{"formula": "amorphous GeO2", "case": "reaction Ge-O + CH3OH → Ge-OCH3 + H-O of one molecule with one Ge-O bond, at one 1.76 Å bond picked as typical, with the attacked Ge bonded to 4 O, and the leaving O to 2 Ge at an angle of 126° to the bond", "xc": "r2SCAN+rVV10", "remark": "this method missed its lab check on reaction energies; a learned potential made the glass; the attacked bond doesn't fully break", "free energy of reaction (each gas at 1 bar, 25 °C) [eV]": 0.86, "free energy of reaction (each gas at 1 bar, 400 °C) [eV]": 1.58, "free energy of reaction (each gas at 1 bar, 900 °C) [eV]": 2.49}
{"formula": "hydrogenated amorphous silicon carbide (SiC:H) with 42% H (modelled as Si40C44H60)", "case": "reaction Si-C + HCl → Si-Cl + H-C of one molecule with one Si-C bond, at one 1.88 Å bond picked as typical, with the attacked Si bonded to 4 C, and the leaving C to 2 H and 2 Si at angles of 107°, 108° and 111° to the bond", "xc": "r2SCAN+rVV10", "remark": "this method missed its lab check on reaction energies; the glass is a bond-switching model", "free energy of reaction (each gas at 1 bar, 25 °C) [eV]": 1.71, "free energy of reaction (each gas at 1 bar, 400 °C) [eV]": 2.32, "free energy of reaction (each gas at 1 bar, 900 °C) [eV]": 3.11}
{"formula": "LaAlO₃ (amorphous)", "case": "reaction La-O + HBr → La-Br + H-O of one molecule with one La-O bond, a 2.32-Å bond chosen so that the product is low in energy, with 6 O on the attacked La and 4 La on the leaving O at 108°, 112° and 126° to the bond", "xc": "r2SCAN+rVV10", "remark": "this method missed its lab check on reaction energies; a learned potential made the glass; other bonds change too; the search is unsure in glasses with a metal; the molecule falls apart with no barrier; the attacked bond doesn't fully break", "free energy of reaction (each gas at 1 bar, 25 °C) [eV]": -0.68, "free energy of reaction (each gas at 1 bar, 400 °C) [eV]": -0.08, "free energy of reaction (each gas at 1 bar, 900 °C) [eV]": 0.68}
{"formula": "SnO₂ (amorphous)", "case": "reaction Sn-O + CH3OH → Sn-OCH3 + H-O of one molecule with one Sn-O bond, at a typical 2.11 Å bond making Sn–O–Sn angles of 104° and 104°, target Sn bonded to 6 O, leaving O to 3 Sn", "xc": "r2SCAN+rVV10", "remark": "this method missed its lab check on reaction energies; a learned potential made the glass; other bonds change too; the search is unsure in glasses with a metal; the molecule falls apart with no barrier; includes a lasting rearrangement of the glass", "free energy of reaction (each gas at 1 bar, 25 °C) [eV]": 4.14, "free energy of reaction (each gas at 1 bar, 400 °C) [eV]": 4.91, "free energy of reaction (each gas at 1 bar, 900 °C) [eV]": 5.88}